PBEsol ΔSCF on r²SCAN+rVV10 geometries run on bare (010) surface of NiSi (space group Pnma, b < a and b < c), C atom (bonded to 3 H and N; one of 3 alike) of intact adsorbed NMe3, coverage 0.89 per nm² (remark: not checked against measurements; the thin slab distorts; the surface is metastable, as it has a lower form) finished: core-level C 1s binding-energy shift (relative to C bonded to 3 H and N in gaseous NMe3, after adding the adsorbate-free surface's work function) = -0.36 eV
r²SCAN+rVV10 run on fluorinated wurtzite ZnO(10-10), with 11.9 F per nm², ligand transfer F* + TiBr4 → Br* + TiFBr3, which hands Br to a top Zn atom (originally bonded to 4 F and 1 O), 1.34 nm² cell (remark: a ligand has nearly transferred in the adsorbed state; the surface is metastable, as it has a lower form) finished: difference in zero-point energy between the transition state and the adsorbed state (TS minus adsorbed) = -0.04 eV, ZPE contribution to the adsorption energy of the unreacted adsorbed state = 0.05 eV
r²SCAN+rVV10 run on Ru(0001) slab with an ordered (2×2) overlayer of O adatoms in threefold hcp positions (¼ monolayer), O atom (in C13H17HfO; bonded to C and Hf) of reacted Hf(MeCp)2Me(OMe) (split into C13H17HfO (on O) and CH3 (on Ru)), coverage 0.57 per nm² (remark: other products may be lower) finished: d_O-C = 1.40 Å, d_O-Hf = 1.93 Å, height z (z = 0 at the top heavy atom of the adsorbate-free surface) = 2.0 Å
r²SCAN+rVV10//rev-vdW-DF2 run on reaction Rh(C2H4)2(Cp)* → Rh(cyclo[CCHCHCHCH])(C2H4)2* + H* on Rh(211) precovered with 7.3 CO per nm², 1.78 nm² cell (remark: the same calculation in rev-vdW-DF2 missed its lab check on clean surfaces' barriers; an adsorbate's ring lies on the surface, and has nearly left its metal; an adsorbed state may be short-lived; the slab's lower magnetic state isn't used) finished: energy barrier for the surface reaction from the adsorbed initial state = 0.49 eV
r²SCAN run on Cu (copper) (space group Fm-3m, no. 225), Zn_Cu-H_i pair, 108-site supercell, 3.10 Å apart, sharing 3 host neighbours, H beside 6 Cu finished: minimum H-Cu distance = 1.83 Å
rev-vdW-DF2 run on Zr(C2H4)I3–H bond-breaking step Zr(C2H5)I3* → Zr(C2H4)I3* + H* on Al-terminated D023-ZrAl3(110) (remark: the barrier may be too low, as DFT didn't follow the whole path) finished: carbon-hydrogen distance in the activated complex (bond being broken) = 1.60 Å, magnitude of the imaginary frequency at the transition state in the rigid-slab approximation = 579 cm^-1, net Bader charge of the adsorbate at the transition state = -1.16 e, ΔZPE‡ (forward) = -0.13 eV
HSE06 run on wurtzite aluminum nitride (space group P63mc, no. 186), O_N-O_N pair, charge +1, spin 1/2, about Cs symmetry, nucleus: Al with 3 N at 1.85 to 1.88 Å and 1 O at 1.87 Å, 3.21 Å from the atom with the most spin, mean of 2 alike (remark: this charge is never the stable one; the isotropic part lacks core polarization) finished: ²⁷Al principal hyperfine constant A_ii (smallest in magnitude) = 24.5 MHz, intermediate-magnitude principal value of the ²⁷Al hyperfine tensor = 24.9 MHz, ²⁷Al principal hyperfine constant A_ii (largest in magnitude) = 30.0 MHz
r²SCAN molecular dynamics run on AlSb (aluminum antimonide) (space group F-43m, no. 216), recoil event initiated on the aluminum sublattice, bonded to 4 Sb, 144-atom cell at 0 K, kicked about 3° off [-1-1-1], 68° from pointing at a bonded neighbour, on a line that passes 2.3 Å from the Sb atom 4.6 Å ahead, one trajectory after a recoil of 24.8 eV finished: E_pot(t = 406.33 fs) − E_pot(perfect crystal) = 14.11 eV, E_pot(t = 606.57 fs) − E_pot(perfect crystal) = 11.89 eV, E_pot(t = 912.96 fs) − E_pot(perfect crystal) = 9.85 eV, E_pot(t = 1365.85 fs) − E_pot(perfect crystal) = 7.92 eV
ωB97M-V//ωB97X-D3(BJ) run on gaseous Pd(MeCp)(allyl)⁺, cation of: (allyl)(methylcyclopentadienyl)palladium finished: ground-state 2S + 1 value = 2
r²SCAN+rVV10 run on orthorhombic Sb2Se3 (space group Pnma), interstitial Mo finished: nearest-neighbour Mo–Se distance, charge state +6 = 2.31 Å, nearest-neighbour Mo–Se distance, charge state +5 = 2.30 Å, nearest-neighbour Mo–Se distance, charge state +4 = 2.39 Å, nearest-neighbour Mo–Se distance, charge state +3 = 2.55 Å, nearest-neighbour Mo–Se distance, charge state -2 = 2.55 Å, nearest-neighbour Mo–Se distance, charge state -3 = 2.57 Å
transition-state theory on HSE06-D3(BJ)//r²SCAN+rVV10 run on bare GaAs(110) slab, etch step PF3(g) → F (on 1 Ga) + PF2 (on 1 As) (PF3 breaking its P-F bond), 1.35 nm² cell (remark: not checked against measurements) finished: log10 of the elementary-step rate per free surface site in s⁻¹ from the gas at p = 1 Torr and T = 25 °C = -2.4, log10 of the elementary-step rate per free surface site in s⁻¹ from the gas at p = 1 Torr and T = 250 °C = -0.8, log10 of the elementary-step rate per free surface site in s⁻¹ from the gas at p = 1 Torr and T = 600 °C = 0.3, log base 10 of the per-second reaction rate constant of the adsorbed species at 25 °C = 0.0, log base 10 of the per-second reaction rate constant of the adsorbed species at 250 °C = 5.3, log base 10 of the per-second reaction rate constant of the adsorbed species at 600 °C = 8.1
HSE06-D3(BJ)//r²SCAN+rVV10 run on LiF(100) surface, ligand transfer F* + HBr → Br* + HF, which hands Br to a top Li atom (originally bonded to 5 F), 1.18 nm² cell (remark: r2SCAN+rVV10 missed its lab check on barriers; a lower path may exist; the saddle may be that of another motion) finished: E_a from the adsorbed state = 0.68 eV, relative energy of the transition state, with the separated reactants as zero = 0.29 eV, activation energy of the reverse reaction, measured from the adsorbed products = 0.60 eV
RPBE//rev-vdW-DF2 run on the reaction Ir(hfac)(CO)2* → Ir(CO)2* + hfac* on Ir(211) precovered with 5.5 H per nm², 1.82 nm² cell, hfac: hexafluoroacetylacetonate finished: energy barrier for the surface reaction from the adsorbed initial state = 0.10 eV, transition-state level on the energy profile, with the gas-phase reactant as zero = -0.10 eV, transition-state destabilisation relative to the clean surface, both energies referenced to the gas (positive = less stable) = 1.47 eV
rev-vdW-DF2 run on (0001)-oriented α-Al2O3 with a hydroxylated surface (15.3 bridging OH sites/nm²), ordered monolayer of the aminosilane C15H36N2Si (O-H* + R-SiMe2(NMe2) → O-SiMe2R* + HNMe2, R = 11-aminoundecyl), 3.41 molecules per nm², 2 per cell (remark: this kind of calculation missed its lab check; such tilts were far too large) finished: average tail tilt angle from the surface normal = 45.5 degrees
r²SCAN molecular dynamics run on GaSb (gallium antimonide) (space group F-43m, no. 216), recoil event initiated on the gallium sublattice, bonded to 4 Sb, 144-atom cell at 0 K, kicked along [-1 0.15 0.55], 46° from pointing at a bonded neighbour, on a line that passes 1.2 Å from the Sb atom 4.9 Å ahead, one trajectory after a recoil of 24.8 eV (remark: the atoms were still rearranging at a trajectory's end) finished: number of Ga lattice sites left unoccupied = 0.00, number of Sb lattice sites left unoccupied = 0.00, number of displaced atoms remaining (interstitial, off-site or antisite) = 2, number of replacement atoms (excluding antisites) = 0.00, final displacement of the primary knock-on atom = 0.0 Å
binary-encounter-Bethe (BEB) theory on G0W0 levels//ωB97X-D3(BJ) run on gaseous GaCl(NMe2)2, name: chlorobis(dimethylamido)gallium (remark: not checked against measurements) finished: electron collisional ionisation rate coefficient in a Maxwellian plasma with kT_e = 2 eV = 7e-16 m³/s, electron collisional ionisation rate coefficient in a Maxwellian plasma with kT_e = 3 eV = 5.1e-15 m³/s, electron collisional ionisation rate coefficient in a Maxwellian plasma with kT_e = 5 eV = 3.2e-14 m³/s, electron collisional ionisation rate coefficient in a Maxwellian plasma with kT_e = 10 eV = 1.6e-13 m³/s